First-principles data

At the DFT-r2SCAN level, GB diffusion of Zr in the Σ5 (310)[001] symmetric tilt GB of fcc Rh (remark: this method missed its lab check; may depend on the cell's width) shows an energy of the Zr–vacancy complex on Rh sites above the most stable Zr configuration there of 1.23 eV.